{"formula": "Li₈Cu₈B₉C₃₀N₉I₁₆", "sg": "No. 3", "xc": "HSE06", "calculated band gap [eV]": 0.9}
{"formula": "LuOSe", "sg": "C2/m", "xc": "HSE06", "calculated band gap [eV]": 2.2}
{"formula": "Pt₅Zn₄Ga", "sg": "No. 47", "xc": "r2SCAN", "calculated band gap [eV]": 0.0}
{"formula": "LuZnPO", "sg": "R-3m", "xc": "DD-r2SCANH with spin-orbit coupling", "calculated band gap [eV]": 1.9}
{"formula": "Zr₃Sn", "sg": "No. 221", "xc": "r2SCAN+rVV10", "calculated band gap [eV]": 0.0, "experimental value": "Zr3Sn (A15, Pm-3n): band gap 0 eV (a metal, no gap)"}
{"formula": "AlSe₂O₅F", "sg": "No. 13", "xc": "r2SCAN+D4", "calculated band gap [eV]": 4.8}
{"formula": "GeS₂", "sg": "No. 26", "xc": "DD-r2SCANH with spin-orbit coupling", "calculated band gap [eV]": 3.0, "experimental value": "GeS2 (amorphous): optical gap 3.07 eV (298 K, Tauc gap)"}
{"formula": "PbBi₂MgTi₂O₉", "sg": "No. 158", "xc": "HSE06", "calculated band gap [eV]": 4.1}